optB88-vdW gives a sheet of HfZrS4 [P2/m] (2 layers) an electron affinity of 5.40 eV.
HSE06@PBE predicts that the (0001) surface plane of corundum-type In2O3 [R-3c] (9.8 Å film) has an electron affinity of 4.97 eV. When In2O3 (Ia-3) is measured, the electron affinity is 4.5 eV.
PBEsol predicts that the (010) surface of monoclinic Ga2S3 [Cc] (9.6 Å film) has an electron affinity of 4.31 eV.
LAK gives the (001) surface plane of rock salt ScN [Fm-3m] (18.0 Å film) an electron affinity of 3.40 eV.
LDA gives a two-dimensional (2D) nanosheet of Janus SnSSe [P3m1] (2 layers) (remark: doubtful) an electron affinity of 5.84 eV.
LAK gives the (10-10) surface plane of 2H-AlP (10.1 Å film) an electron affinity of 3.63 eV.
r2SCAN gives the (010) surface plane of AgTlTe [Pnma] (4.8 Å film) an electron affinity of 3.20 eV.
HSE06@PBE predicts that the (100) surface plane of perovskite BaZrS3 (7.1 Å film) has an electron affinity of 3.77 eV.
HSEsol predicts that the (010) surface plane of NaCuO2 [C2/m] (8.3 Å film) has an electron affinity of 3.42 eV.
WC gives a sheet of V2ClF2Br3 (remark: doubtful) an electron affinity of 5.72 eV.
LDA gives the (010) surface plane of BeZnSTe [Cm] (3.9 Å film) an electron affinity of 2.85 eV.
LDA predicts that a two-dimensional (2D) nanosheet of Sn2GeSe6 [C2/m] (1 layer) has an electron affinity of 5.49 eV.